First-principles data

Calculations on monoclinic C14H16MnN2O6 (P21/c) with HSE06 yield a theoretical band-gap energy of 3.4 eV.
With r2SCAN, we obtain for CeAuSn (P63/mmc) a DOS(EF) (with SOC) of 0.30 per eV per atom.
With r2SCAN, we obtain for tetragonal Y4PdAl3 (P4/mmm) a n(Y 4d) per atom summed over filled states of 2.1, an Y 4d-band center vs. EF (occupied states) of -2.21 eV, a n(Pd 4d) per atom summed over filled states of 9.3, a Pd 4d-band center vs. EF (occupied states) of -3.41 eV, a n(Al 3p) per atom summed over filled states of 2.2 and an Al 3p-band center vs. EF (occupied states) of -2.25 eV.
Calculations on orthorhombic WRh6Zn5 (Cmmm) with r2SCAN yield a V/N of 14 A^3/atom.
With r2SCAN, we obtain for tetragonal La6Ag3N2 (I4/mmm) a La 5d PDOS at EF (states/eV/La atom) of 1.34, a La 4f PDOS at EF (states/eV/La atom) of 0.10, an Ag 4d PDOS at EF (states/eV/Ag atom) of 0.068 and a N 2p PDOS at EF (states/eV/N atom) of 0.089.
Calculations on MgHf5Rh6 (Immm) with r2SCAN yield a V/N of 17 A^3/atom.
Calculations on Ca2MgRh4P3 (P-4m2) with r2SCAN yield a CIELAB lightness L* of 79, an a* of -3, a b* (CIELAB color) of 5 and a chroma C* of 6.
With r2SCAN+U+rVV10, we obtain for monoclinic NiC4O4·6H2O (P21/c) a NV (300 K) of 2.5e+20 per cm³, a splitting between the top valence band and the next same-spin band of 0.00 eV and an energy spacing ΔE between the α- and β-spin valence-band tops of 0.37 eV.